Simulation summary

OFR2 gives MoAlB4 (P6/mmm, no. 191) a near-Fermi-level density of states (DOS, window half-width ≈ 0.2 eV) of 0.384 states/eV per atom. r²SCAN+SOC gives La2MnCoSi6 (Amm2) (-2.25% biaxial strain in the (001) plane, other dimensions held) a near-Fermi-level density of states (DOS, window half-width ≈ 0.2 eV) of 0.399 states/eV per atom, a ΔE vs. the undeformed cell of 14.98 meV atom⁻¹ and a mean in-plane normal stress in the tension-positive convention of -6.533 GPa. DFT-HSE06 predicts that NiAs-type titanium arsenide (+4.5% shear strain between [11-20] and [1-100]) has a near-Fermi-level density of states (DOS, window half-width ≈ 0.2 eV) of 0.579 states/eV per atom and an average electron speed at the Fermi level of 3.129 10⁵ m/s. DFT-HSE06 gives LaRhPt (Imma, no. 74) a near-Fermi-level density of states (DOS, window half-width ≈ 0.2 eV) of 0.558 states/eV per atom. r²SCAN+rVV10 predicts that Zr2IrCo3 (R-3m, no. 166) has a near-Fermi-level density of states (DOS, window half-width ≈ 0.2 eV) of 1.121 states/eV per atom. DFT (LDA) predicts that NbV2C2 (R-3m, no. 166) has a near-Fermi-level density of states (DOS, window half-width ≈ 0.2 eV) of 0.514 states/eV per atom. BEEF-vdW predicts that Ti5Pd (Cmmm, no. 65) (+2% uniaxial strain along [100]) has a near-Fermi-level density of states (DOS, window half-width ≈ 0.2 eV) of 1.500 states/eV per atom, a ΔE vs. the undeformed cell of 0.488 meV atom⁻¹ and an applied uniaxial stress (σ > 0 for tension) of 0.821 GPa. r²SCAN+rVV10 predicts that rhombohedral lanthanum ferrite (R-3c, no. 167) (+1.2% biaxial strain in the (0001) plane) has a near-Fermi-level density of states (DOS, window half-width ≈ 0.2 eV) of 0.164 states/eV per atom, a spin polarisation of the electronic states near the Fermi level of -16.37 %, a maximum spin magnetic moment on a single atom of 4.050 Bohr magnetons, a ΔE vs. the undeformed cell of 3.386 meV atom⁻¹ and a mean in-plane normal stress in the tension-positive convention of 4.057 GPa. Experimentally, unstrained LaFeO3 (Pnma) has an ordered moment of 4.6 μB (for Fe). r²SCAN+SOC predicts that CaYRh2 (P4/mmm, no. 123) (remark: doubtful) has a near-Fermi-level density of states (DOS, window half-width ≈ 0.2 eV) of 0.408 states/eV per atom and an average electron speed at the Fermi level of 6.356 10⁵ m/s. GFN1-xTB (tight binding) predicts that NbS2 (niobium disulfide) (R-3m, no. 166) (-1% biaxial strain in the (0001) plane) has a near-Fermi-level density of states (DOS, window half-width ≈ 0.2 eV) of 1.048 states/eV per atom, an average electron speed at the Fermi level of 2.085 10⁵ m/s, a ΔE vs. the undeformed cell of 0.712 meV atom⁻¹ and a mean in-plane normal stress in the tension-positive convention of -1.020 GPa. DFT (LDA) gives VFe2 (I4/mmm) (remark: doubtful) a near-Fermi-level density of states (DOS, window half-width ≈ 0.2 eV) of 0.757 states/eV per atom, an average electron speed at the Fermi level of 3.260 10⁵ m/s, a spin polarisation of the electronic states near the Fermi level of 9.04 % and a maximum spin magnetic moment on a single atom of 1.975 Bohr magnetons. OFR2 predicts that Ti2VSn (Ama2, no. 40) has a near-Fermi-level density of states (DOS, window half-width ≈ 0.2 eV) of 1.583 states/eV per atom. DFT-r2SCAN gives MgLaSn (P63/mmc, no. 194) a near-Fermi-level density of states (DOS, window half-width ≈ 0.2 eV) of 0.594 states/eV per atom, a direction-averaged Drude plasma frequency of 2.912 eV, a bare in-plane plasma frequency ωp,ab of 2.576 eV, an ωp ∥ c of 3.488 eV, a (ρλ)_avg over directions of 22.45 10⁻¹⁶ Ω m² and a resistivity–mean free path product in the basal plane of 33.55 10⁻¹⁶ Ω m². DFT-r2SCAN gives Ti2CuNi3Al2 (P-4m2, no. 115) a near-Fermi-level density of states (DOS, window half-width ≈ 0.2 eV) of 0.679 states/eV per atom. DFT-PBEsol gives Hf2S (dihafnium sulfide) (P63/mmc, no. 194) (-2.4% biaxial strain in the (10-10) plane) a near-Fermi-level density of states (DOS, window half-width ≈ 0.2 eV) of 0.374 states/eV per atom, a ΔE vs. the undeformed cell of 17.66 meV atom⁻¹ and a mean in-plane normal stress in the tension-positive convention of -6.365 GPa. DFT-PBEsol predicts that ordered YAs0.75Sb0.25 (Cmmm, no. 65) has a near-Fermi-level density of states (DOS, window half-width ≈ 0.2 eV) of 0.124 states/eV per atom, a G_Hill of 48.45 GPa, an E_Hill of 120.3 GPa, a Poisson's ratio (Hill) of 0.241, a longitudinal acoustic velocity (polycrystalline average) of 4.931 km/s and an aggregate shear-wave velocity VS of 2.879 km/s. DFT (LDA) predicts that In2B3N2Sb3 (Imm2) (remark: doubtful) has a near-Fermi-level density of states (DOS, window half-width ≈ 0.2 eV) of 0.299 states/eV per atom. OFR2 predicts that Hf2V2CN3 (Pmm2) has a near-Fermi-level density of states (DOS, window half-width ≈ 0.2 eV) of 0.644 states/eV per atom, a spin polarisation of the electronic states near the Fermi level of 23.05 % and a maximum spin magnetic moment on a single atom of 1.147 Bohr magnetons. DFT-HSE06 gives Hf3W2 (R-3m, no. 166) (on the lattice of Ta3W2) a near-Fermi-level density of states (DOS, window half-width ≈ 0.2 eV) of 0.571 states/eV per atom. DFT (LDA) gives CaCo2Si2 (I4/mmm, no. 139) a near-Fermi-level density of states (DOS, window half-width ≈ 0.2 eV) of 0.449 states/eV per atom. DFT-r2SCAN predicts that Mo4Cu3Pt (Fmm2) (on the lattice of Mo4Ir3Pt) has a near-Fermi-level density of states (DOS, window half-width ≈ 0.2 eV) of 0.658 states/eV per atom. vdW-DF-C09 predicts that TiSi (titanium monosilicide) (P63/mmc, no. 194) has a near-Fermi-level density of states (DOS, window half-width ≈ 0.2 eV) of 0.571 states/eV per atom and an average electron speed at the Fermi level of 4.912 10⁵ m/s. DFT-HSE06 gives LaHgS2 (Pmma, no. 51) (on the lattice of LaAuS2) a near-Fermi-level density of states (DOS, window half-width ≈ 0.2 eV) of 0.576 states/eV per atom. DFT-PBEsol predicts that GaBNSb (P3m1, no. 156) (+2.4% biaxial strain in the (0001) plane) has a near-Fermi-level density of states (DOS, window half-width ≈ 0.2 eV) of 0.142 states/eV per atom, an ωp ∥ c of 1.834 eV, a (ρλ)_avg over directions of 38.38 10⁻¹⁶ Ω m², a resistivity–mean free path product in the basal plane of 30.59 10⁻¹⁶ Ω m², a ΔE vs. the undeformed cell of 13.97 meV atom⁻¹ and a mean in-plane normal stress in the tension-positive convention of 5.904 GPa. LDA (VWN) predicts that Ta2Ge (I4/mmm) has a near-Fermi-level density of states (DOS, window half-width ≈ 0.2 eV) of 0.502 states/eV per atom and an average electron speed at the Fermi level of 5.244 10⁵ m/s. r²SCAN+SOC gives WMo5 (Cmmm, no. 65) a near-Fermi-level density of states (DOS, window half-width ≈ 0.2 eV) of 0.531 states/eV per atom. PBEsol+SOC gives ZnCrO3 (R-3, no. 148) a near-Fermi-level density of states (DOS, window half-width ≈ 0.2 eV) of 0.600 states/eV per atom, a maximum spin magnetic moment on a single atom of 2.012 Bohr magnetons and a maximum absolute local orbital moment of 0.040 Bohr magnetons. PBEsol+SOC gives Ca4Pt (P2/m, no. 10) a near-Fermi-level density of states (DOS, window half-width ≈ 0.2 eV) of 0.663 states/eV per atom. DFT-r2SCAN predicts that Ba2Ge3Si (P-6m2) has a near-Fermi-level density of states (DOS, window half-width ≈ 0.2 eV) of 0.493 states/eV per atom, a direction-averaged Drude plasma frequency of 4.166 eV, a bare in-plane plasma frequency ωp,ab of 4.703 eV, an ωp ∥ c of 2.799 eV, a (ρλ)_avg over directions of 18.60 10⁻¹⁶ Ω m² and a resistivity–mean free path product in the basal plane of 15.06 10⁻¹⁶ Ω m². DFT-r2SCAN predicts that V2IrC (R3m, no. 160) has a near-Fermi-level density of states (DOS, window half-width ≈ 0.2 eV) of 0.505 states/eV per atom and an average electron speed at the Fermi level of 3.195 10⁵ m/s. DFT-HSE06 gives Pd5Pb (R32, no. 155) a near-Fermi-level density of states (DOS, window half-width ≈ 0.2 eV) of 0.412 states/eV per atom, a G_Hill of 38.59 GPa, an E_Hill of 106.7 GPa, a second-order elastic constant C11 of 212.5 GPa, a second-order elastic constant C12 of 140.4 GPa and a second-order elastic constant C13 of 105.3 GPa. r²SCAN+SOC gives Ag3Si2 (R-3m, no. 166) (on the lattice of Cu3Si2) a near-Fermi-level density of states (DOS, window half-width ≈ 0.2 eV) of 0.229 states/eV per atom.